Simulation summary

Hf₂Nb₂CN₃ [R3̄m] by PET-MAD-S 1.6 (machine-learned potential) => ΔE_f -1.39 eV atom⁻¹
TiTaAl₂ [Pmmm] by r²SCAN => ΔE_f -0.38 eV atom⁻¹
rutile hafnium oxide by TPSS (remark: doubtful: it includes the strain energy of another functional's geometry) => ΔE_f -3.57 eV atom⁻¹ [experimental value: HfO2 (monoclinic, P21/c): formation enthalpy -1144.7 kJ/mol, or -3.9547 eV/atom (298 K)]
Zn₅S₂Se₂Te [I4̄m2] by LDA (remark: doubtful: it includes the strain energy of another functional's geometry) => ΔE_f -0.64 eV atom⁻¹